Calculated properties

| Crystal | Symmetry | Case | Method | Remark | Result |
|---|---|---|---|---|---|
| pristine C54 TiSi₂(001) | - | surface Si atom (bonded to Si and 4 Ti, and to Hf of the adsorbate; level with the adsorbate-free surface's top heavy atom; one of 2 alike) beside intact adsorbed HfI4, adsorbed at a surface density of 0.64 × 10¹⁴ per cm² | r²SCAN on r²SCAN+rVV10 geometries | the thin slab distorts; the surface is metastable, as it has a lower form | Bader charge of Si (ground state) -0.67 e; Bader charge of Si (with the core hole, counting its charge) -1.18 e |
| 4H-SiC(0001), with one OH on each top Si atom | - | Si atom (in C3H9Si; bonded to 3 C, and to O of the surface) of the adsorbed product of the step O-H* + SiMe3(NMe2) → O-SiMe3* + HNMe2, coverage 1.02 per nm² | r²SCAN on r²SCAN+rVV10 geometries | an idealized termination; the product may have lower forms | Bader charge of Si (ground state) 2.91 e; Bader charge of Si (with the core hole, counting its charge) 2.19 e; adsorbate's gain of Bader electrons with the core hole (which overstates the charge transfer) 0.22 |
| pristine TiN (100) facet | - | Si atom (bonded to 3 C and Cl) of intact adsorbed SiMe3Cl, adsorbed at a surface density of 0.86 × 10¹⁴ per cm² | r²SCAN on r²SCAN+rVV10 geometries | at best metastable, as a reacted form is lower; the hole is probably overscreened in this small cell | Bader charge of Si (with the core hole, counting its charge) 1.74 e; adsorbate's gain of Bader electrons with the core hole (which overstates the charge transfer) 0.77 |
| α-cristobalite SiO2(101) with 4.9 Si-H per nm² | - | surface Si atom (bonded to H and 3 O; level with the surface's top heavy atom; one of 4 alike) | r²SCAN on r²SCAN+rVV10 geometries | - | Bader charge of Si (ground state) 3.10 e; Bader charge of Si (with the core hole, counting its charge) 3.06 e |
| adsorbate-free Ir(111) | - | Si atom (bonded to N and 3 C) of intact adsorbed SiMe3(NMe2), adsorbed at a surface density of 0.98 × 10¹⁴ per cm² | r²SCAN on r²SCAN+rVV10 geometries | - | Bader charge of Si (ground state) 2.83 e; Bader charge of Si (with the core hole, counting its charge) 2.03 e; adsorbate's gain of Bader electrons with the core hole (which overstates the charge transfer) 0.39 |
| pristine RuAl (110) facet | - | Si atom (bonded to N and 3 C) of intact adsorbed SiMe3(NMe2), adsorbed at a surface density of 1.00 × 10¹⁴ per cm² | r²SCAN on r²SCAN+rVV10 geometries | the hole is probably overscreened in this small cell | Bader charge of Si (with the core hole, counting its charge) 2.02 e; adsorbate's gain of Bader electrons with the core hole (which overstates the charge transfer) 0.40 |
| adsorbate-free W(110) | - | Si atom (in C6H15O3Si; bonded to 3 O, and to W of the surface) of reacted Si(OEt)4 (split into C6H15O3Si (on W) and C2H5O (on W)), adsorbed at a surface density of 0.88 × 10¹⁴ per cm² | r²SCAN on r²SCAN+rVV10 geometries | other products may be lower | Bader charge of Si (ground state) 1.94 e; Bader charge of Si (with the core hole, counting its charge) 1.74 e; adsorbate's gain of Bader electrons with the core hole (which overstates the charge transfer) 0.96 |
| bare Si(100) p(2×2) surface with tilted dimers | - | surface Si atom (bonded to 3 Si, and to Mo of the adsorbate; 0.3 Å below the adsorbate-free surface's top heavy atom) beside the adsorbed product of the step MoO2Cl2 → MoO2Cl* + Cl*, adsorbed at a surface density of 0.85 × 10¹⁴ per cm² | r²SCAN on r²SCAN+rVV10 geometries | the product may have lower forms; less sure, as electrons probably drifted into a level that the hole pulls down | Bader charge of Si (with the core hole, counting its charge) -1.18 e |
| clean β-Si₃N₄(101̄0) surface | - | surface Si atom (bonded to 4 N; 0.6 Å below the surface's top heavy atom; one of 3 alike) | r²SCAN on r²SCAN+rVV10 geometries | - | Bader charge of Si (ground state) 2.99 e; Bader charge of Si (with the core hole, counting its charge) 2.78 e |
| pristine AlN (101̄0) facet | - | Si atom (in C3H9Si; bonded to 3 C, and to N of the surface) of reacted SiMe4 (split into C3H9Si (on Al and N) and CH3 (on Al)), adsorbed at a surface density of 1.08 × 10¹⁴ per cm² | r²SCAN on r²SCAN+rVV10 geometries | other products may be lower | Bader charge of Si (ground state) 2.83 e; Bader charge of Si (with the core hole, counting its charge) 2.05 e; adsorbate's gain of Bader electrons with the core hole (which overstates the charge transfer) 0.38 |
| MoN | Pnma | Si migration by the vacancy mechanism, on Mo's site, paired with a vacancy of Mo, axes b < c < a | r2SCAN | a structure wasn't relaxed in its final electronic state | Bader charge of Si (in the lowest state) 3.04 e; magnetic moment of Si (in the lowest state) 0.0 μB; relaxation volume (in the lowest state) -3.3 Å³; shortest Si-N distance (in the lowest state) 1.67 Å |
| clean (010) face of orthorhombic NiSi (Pnma, shortest axis b) | - | surface Si atom (bonded to 6 Ni and Si; 1.7 Å below the surface's top heavy atom; one of 8 alike) | r²SCAN on r²SCAN+rVV10 geometries | the thin slab distorts; the surface is metastable, as it has a lower form | Bader charge of Si (ground state) 0.82 e; Bader charge of Si (with the core hole, counting its charge) -0.22 e; range of the initial-state Si 2p3/2 shifts over the like atoms (highest less lowest) 0.10 eV |
| gallium arsenide | - | O_As–Si_As center, charge 0, atom: Si with 4 Ga at 2.34 to 2.40 Å, part of the defect | r2SCAN | - | Bader charge of Si (ground state) -0.08 e |
| clean, dimerized Si₀.₅Ge₀.₅(100) with p(2x2) dimer buckling | - | surface Si atom (bonded to 3 Ge, and to Cl of the adsorbate; 0.5 Å below the adsorbate-free surface's top heavy atom) beside reacted SiHCl3 (split into Cl2HSi (on Ge) and Cl (on Si)), adsorbed at a surface density of 0.82 × 10¹⁴ per cm² | r²SCAN on r²SCAN+rVV10 geometries | one random arrangement of the alloy; other products may be lower | Bader charge of Si (ground state) 0.93 e; Bader charge of Si (with the core hole, counting its charge) 0.11 e |
| bare a-InGaZnO₄ surface | - | Si atom (in C2H8NSi; bonded to 2 H and N, and to O of the surface) of reacted SiH3(NMe2) (split into C2H8NSi (on O and Zn) and H (on Ga)), adsorbed at a surface density of 0.86 × 10¹⁴ per cm² | r²SCAN on r²SCAN+rVV10 geometries | one small patch, and a learned potential made the glass; other products may be lower | Bader charge of Si (ground state) 2.88 e; Bader charge of Si (with the core hole, counting its charge) 2.41 e; adsorbate's gain of Bader electrons with the core hole (which overstates the charge transfer) 0.32 |
| hydroxylated monoclinic ZrO2(-111), with 4.5 bridging OH per nm² | - | Si atom (in C3H9Si; bonded to 3 C, and to O of the surface) of reacted SiMe3Cl (split into C3H9Si (on O) and Cl (on Zr)), coverage 0.75 per nm² | r²SCAN on r²SCAN+rVV10 geometries | other products may be lower | Bader charge of Si (ground state) 2.89 e; Bader charge of Si (with the core hole, counting its charge) 2.14 e; adsorbate's gain of Bader electrons with the core hole (which overstates the charge transfer) 0.23 |
| Si2N2O | Cmc21 | O on N's site, charge +1, atom: Si with 2 O at 1.60 to 1.80 Å and 2 N at 1.69 Å, 1.8 Å from the defect | r2SCAN | - | Bader charge of Si (ground state) 3.14 e; change in the Bader charge of Si (from the perfect crystal) 0.01 e |
| adsorbate-free wurtzite-type ZnO(101̄0) | - | Si atom (in C3H9Si; bonded to 3 C, and to O of the surface) of the adsorbed product of the step SiMe3(NMe2) → SiMe3* + NMe2*, adsorbed at a surface density of 0.75 × 10¹⁴ per cm² | r²SCAN on r²SCAN+rVV10 geometries | the product may have lower forms | Bader charge of Si (ground state) 2.87 e; Bader charge of Si (with the core hole, counting its charge) 2.10 e; adsorbate's gain of Bader electrons with the core hole (which overstates the charge transfer) 0.28 |
| copper dialuminide | I4/mcm | Si_Al | r2SCAN | - | Bader charge of Si -0.68 e; magnetic moment of Si 0.0 μB; relaxation volume -1.7 Å³; shortest Si-Cu distance 2.51 Å; shortest Si-Al distance 2.57 Å |
| adsorbate-free Ru(0001) | - | Si atom (in C3H7Cl2Si; bonded to C and 2 Cl, and to Ru of the surface) of reacted Si(nPr)Cl3 (split into C3H7Cl2Si (on Ru) and Cl (on Ru)), adsorbed at a surface density of 0.99 × 10¹⁴ per cm² | r²SCAN on r²SCAN+rVV10 geometries | other products may be lower | Bader charge of Si (ground state) 1.99 e; Bader charge of Si (with the core hole, counting its charge) 1.07 e; adsorbate's gain of Bader electrons with the core hole (which overstates the charge transfer) 1.14 |
| interstitial Si in amorphous Ta₄N | - | geometry-optimized from the largest cavities, site average | r2SCAN | a learned potential made the glass | Bader charge of Si (at rest) -1.09 e; Bader volume of Si (at rest) 16.8 Å³; magnetic moment of Si (at rest) 0.0 μB; distance from Si to its nearest atom (at rest) 2.40 Å |
| pristine NiAl (110) facet | - | Si atom (in H7NSi3; bonded to 3 H and N) of reacted trisilylamine (split into H7NSi3 (on Al and Ni) and 2 × H (on Ni)), adsorbed at a surface density of 1.08 × 10¹⁴ per cm² | r²SCAN on r²SCAN+rVV10 geometries | other products may be lower | Bader charge of Si (ground state) 2.71 e; Bader charge of Si (with the core hole, counting its charge) 1.94 e; adsorbate's gain of Bader electrons with the core hole (which overstates the charge transfer) 0.73 |